DFT results

CN₂OTh in C2/m / r2SCAN / cell volume per atom: 13.1 Å3/atom